Computed values

| compound | space group | case | method | remark | result |
|---|---|---|---|---|---|
| ordered In0.25Al0.75As | P-43m | Sc replacing In (Sc(In)), ordered alloy | DFT-HSE06 | - | only stable charge state 0.00 e |
| antipolar orthorhombic (Pbca) Hf0.5Zr0.5O2 with Ba on 3.12% of the cation sites and compensating vacancies on 1.56% of the O sites | - | clamped to the polar phase's (111) plane at -3% biaxial strain, in its own lowest orientation, one quasi-random Zr16Hf15BaO63 cell | DFT (LDA) | not checked against measurements | smallest of the three pseudocubic lattice parameters 4.928 angstrom; second-longest pseudocubic lattice parameter 5.003 angstrom; long-axis lattice parameter of the pseudocubic cell 5.152 angstrom |
| clean β-Ga2O3(010) surface | - | surface O atom (bonded to Ga, and to W of the adsorbate; 0.7 Å above the adsorbate-free surface's top heavy atom) beside reacted WF6 (split into F5W (on Ga and O) and F (on Ga)), 0.73 nm⁻² coverage | r2SCAN+rVV10 | the surface is metastable, as it has a lower form; other products may be lower | r(O-Ga) 1.89 angstrom; O–W(ads) bond length 1.81 angstrom |
| amorphous In-Ga-Zn-O (In:Ga:Zn = 2:1:2) | - | O atom (bonded to 3 In; 3.17 Å from the defect) at an O vacancy holding two H (charge +2; as one H on metal and a hydroxyl; the missing O was bonded to 1 In, 1 Ga and 1 Zn; nearest metals Ga at 1.7 Å, In at 2.3 Å, Zn at 2.4 Å, In at 3.3 Å and Zn at 3.4 Å) | HSE06 on r2SCAN geometries | such values missed their lab check; a learned potential made the glass | electric quadrupole coupling constant C_Q of the O-17 nucleus 3.54 MHz |
| CHCH2CO adsorbate on Ir(100) | - | - | r2SCAN+rVV10//rev-vdW-DF2 | the same calculation in rev-vdW-DF2 missed its lab check | energy of formation from CH4(g), H2O(g) and H2(g) 2.73 eV |
| amorphous In-Ga-Zn-O (In:Ga:Zn = 2:1:1) | - | O atom (bonded to 2 Ga and 1 Zn; to 1 In, 2 Ga and 1 Zn without the defect; 2.65 Å from the defect) at interstitial H (charge -1; as a hydroxyl; nearest metals Ga at 2.4 Å, In at 2.5 Å, Ga at 2.7 Å, Zn at 2.7 Å and In at 2.7 Å) | LAK on r2SCAN geometries | such values missed their lab check; a learned potential made the glass; metals trap two of the electrons, and in HSE06 such forms are almost never as stable as charge +1; includes a lasting rearrangement of the glass | electric quadrupole coupling constant C_Q of the O-17 nucleus -3.05 MHz |
| glassy GeSe | - | reaction Ge-Ge + H2 → Ge-H + H-Ge of one molecule with one Ge-Ge bond, cleaving one typical 2.72 Å bond, attacked Ge center with 2 Se and 1 Ge ligands, leaving Ge with 2 Se and 2 Ge, angles to the bond at the leaving atom 114°, 115° and 127° | r2SCAN+rVV10 | a learned potential made the glass | ZPE(pre-reaction complex) − ZPE(free molecule) − ZPE(empty glass) 0.09 eV; zero-point energy correction to the transition-state energy relative to the free gas and the empty glass 0.04 eV; ZPE-corrected minus uncorrected reaction energy (both measured from the free gas and the empty glass) 0.10 eV |
| intermetallic Al3Ni | Pnma | added Al atom, on a Ni site, having kicked out the Ni atom | RPBE + dilute-defect thermodynamics | not checked against measurements | effective energy of formation of the defect at low temperature, stoichiometric crystal 1.90 eV |
| hexagonal germanium dioxide | - | F–Al defect pair (F(O)–Al(Ge)), charge +1, spin 1/2, about C1 symmetry, nucleus: Al with 3 O at 1.68 to 1.82 Å and 1 F at 1.77 Å, part of the defect, 1.82 Å from the atom with the most spin | DFT-HSE06 | HSE06, which gave the structure, may spread the hole too far; the isotropic part lacks core polarization | isotropic component of the aluminum-27 hyperfine interaction -30.1 MHz; ²⁷Al anisotropic hyperfine constant b (A∥ = a + 2b) 1.12 MHz |
| cubic indium arsenide | F-43m | Nb replacing In (Nb(In)), q = +1, S = 1/2, n_def = 1 × 10²⁰ cm⁻³, no scattering by free electrons or holes | HSE06 (partly with r2SCAN force constants) + T-matrix and Boltzmann transport | the same calculation in r2SCAN missed its lab check on dopants that give free carriers; the defect's scattering is probably a little low; leaves out scattering by the defect's spin or reorientation; from a small supercell, whose images affect the defect strongly | drop in κ_lat at room temperature 38 %; additional thermal resistivity at room temperature 23 m K/kW |
| Si0.5Ge0.5(100) with Si–OH and Ge–H on every dimer, alternating sides along the dimer row | - | surface O atom (bonded to H and Si, and to Hf of the adsorbate; donating an H bond to O; 0.2 Å above the adsorbate-free surface's top heavy atom) beside intact adsorbed Hf(NMe2)4, 0.82 nm⁻² coverage | r2SCAN on r2SCAN+rVV10 geometries | one random arrangement of the alloy; at best metastable, as a reacted form is lower | ground-state Bader charge of O -1.46 e; net Bader charge of the core-ionized oxygen atom, core-hole charge included -0.93 e |
| Nd-doped polar orthorhombic ZrO2 (Pca2₁) with Nd on 6.25% of cation sites and charge-compensating vacancies on 1.56% of O sites | - | -2% biaxially strained (111) film, disorder represented by a single Zr30Nd2O63 SQS, concerted polarization flip, polar and spacer layers exchanging roles | DFT-r2SCAN | not checked against measurements | polarization reversal barrier 33.9 meV per formula unit; energy of the polarization-reversed state with respect to the starting state, for a fixed dopant arrangement 26.9 meV per formula unit; ½ΔP on switching, c-axis component 45.9 μC/cm² |
| gaseous Mo(CH3C(CH2)(CH3)N)((CH3)3CN)Cl2 | - | - | ωB97X-D3(BJ) | a species has a lower, rearranged form | permanent electric dipole moment (μ) 5.01 D |
| amorphous indium zinc oxide with an atomic In:Zn ratio of 1:2 | - | Zn atom (bonded to 4 O; to 5 O without the defect; 2.33 Å from the defect) at an O vacancy holding one H (charge +1; as H on metal; the missing O was bonded to 2 In and 2 Zn; nearest metals Zn at 1.9 Å, In at 2.0 Å, Zn at 2.3 Å, In at 2.4 Å and Zn at 3.3 Å) | DFT-r2SCAN | not checked against measurements; a learned potential made the glass; without the cell's charged background, about 0.2 eV higher per unit of positive charge; with the core hole its sign may differ | initial-state Zn 1s core-level shift (CLS) from the mean Zn binding energy in the defect-free film 0.10 eV; change in the atom's initial-state Zn 1s binding energy on introducing the defect 0.23 eV |
| a-C:H with a hydrogen content of 36 at.% (simulation cell C96H54) | - | reaction C=C + NH3 → C(NH2)-CH of one molecule with one C=C bond, at one 1.35 Å bond picked as typical, with the attacked C bonded to 3 C, and the double bond's other C to 1 H and 2 C at angles of 120° and 124° to the bond | PBE0-D3(BJ) on r2SCAN+rVV10 geometries | the glass is a bond-switching model | calculated Eg(Γ) before the molecule arrives 3.67 eV; calculated reactant-state energy gap of the cell at the Gamma point (molecule alongside) 3.69 eV; calculated transition-state band gap at Γ 2.85 eV; calculated zone-centre energy gap of the cell at the product geometry 3.77 eV |
| amorphous gallium zinc oxide with an atomic Ga:Zn ratio of 1:1 | - | O atom (bonded to 1 Ga and 3 Zn; 2.95 Å from the defect) at an O vacancy holding one H (charge +1; as H on metal; the missing O was bonded to 2 Ga and 1 Zn; nearest metals Zn at 1.9 Å, Ga at 2.0 Å, Ga at 3.1 Å, Zn at 3.3 Å and Zn at 3.5 Å) | DFT-r2SCAN | not checked against measurements; a learned potential made the glass; without the cell's charged background, about 0.2 eV higher per unit of positive charge; with the core hole its sign may differ | initial-state O 1s core-level shift (CLS) from the mean O binding energy in the defect-free film 0.67 eV; change in the atom's initial-state O 1s binding energy on introducing the defect 0.02 eV |
| reaction 1/3 Al(CH3)3(g) + CoCl2(g) → Co(s) + 1/3 AlCl3(g) + CH3Cl(g) | - | - | r2SCAN+rVV10//rev-vdW-DF2 | this method missed its lab check, putting depositions too far uphill | reaction energy (electronic) -1.73 eV; reaction free energy at 200 °C with each gas at 1 bar -1.43 eV; reaction free energy at 300 °C with each gas at 1 bar -1.37 eV; reaction free energy at 400 °C with each gas at 1 bar -1.31 eV |
| arsenic vacancy (V_As) in the vicinity of the HfO2/GaAs(110) interface | - | GaAs side of interface 1 (upper (110) face, against HfO2), 0.9 Å deep, coordinated by 3 Ga + 1 Hf | DFT-HSE06 | one site in one model; this method missed its lab check | isotropic Ga-69 hyperfine coupling constant of the atom with the largest spin density, charge state +2 1458.5 MHz |
| hydroxylated (0001) surface of α-Al2O3 with a bridging OH density of 15.3 nm⁻² | - | Fe atom (in C4FeO4; bonded to 4 C, and to O of the surface) of the adsorbed product of the step Fe(CO)5 → Fe(CO)4* + CO, 0.73 nm⁻² coverage | HSE06 ΔSCF on r2SCAN+rVV10 geometries | its lab check passed, but had no case like this; its calibration, in a metal, may not carry over; the product may have lower forms; less sure, as electrons probably drifted into a level that the hole pulls down; less sure for a transition metal in a compound | BE(Fe 2p3/2) relative to E_vac of the surface prior to adsorption (single-line experimental calibration) 713.62 eV |
| β-Si3N4(0001) with 6.0 Si-H and 6.0 NH per nm² | - | one impact of a neutral 50 eV Ar atom, incident along the normal, on a line that passes 0.10 Å from H 0.6 Å above the top and 0.53 Å from N 0.2 Å below the top, slab at 0 K | r2SCAN molecular dynamics | one trajectory, not a mean | kinetic energy of the atoms remaining in or on the target in the last MD frame (260 fs) 7.46 eV; increase in potential energy at the end of the 260 fs run 17.81 eV; heat carried away to the surrounding material via damping during the entire 260 fs simulation 18.96 eV |
| reactant complex (RC) of the protolysis In(CH3O)F2(g) + CH3OH(g) → In(CH3O)2F(g) + HF(g) | - | multiplicity = 1 | r2SCAN-D4//ωB97X-D3(BJ) | not checked against measurements | 298 K enthalpy referenced to the isolated reactants -96.7 kJ/mol |
| α-cristobalite SiO2(101) with 4.9 Cl per nm² | - | C atom (in CH3AlCl; bonded to 3 H and Al) of reacted AlMe2Cl (split into CH3AlCl2 (with Cl from the slab, on Cl) and CH3 (on Si)), coverage 0.61 per nm² | r2SCAN ΔSCF on r2SCAN+rVV10 geometries | its lab check passed, but had no case like this; other products may be lower | BE(C 1s) relative to E_vac of the surface prior to adsorption (single-line experimental calibration) 289.11 eV |
| amorphous Al2O3 layer on a bixbyite-structured In2O3(001) substrate | - | O atom (bonded to 1 H at 0.98 Å and 2 Al at 1.84 to 1.90 Å; bonded to the added H; 1.7 Å into the amorphous Al2O3 from the interface) at W on In's site with added H (charge +3; spin moment 1 μB; at the interface) in a stack | HSE06 ΔSCF | atoms' shifts narrowly missed their lab check; one small model of the interface; the mean of any spin-split line; includes a wider rearrangement of the stack | change in the same atom's O 1s binding energy on introducing the defect 3.01 eV |
| adsorbed O atom on the Ti(0001) surface | - | O coverage 1.9 atoms/nm², lowest-energy site | RPBE on rescaled rev-vdW-DF2 geometries | the same calculation in rev-vdW-DF2 missed its lab check on pure metals; magnetic, but relaxed without spin | energy of adsorption per O atom from H2O gas with release of H2 gas (negative for an exothermic process) -3.29 eV |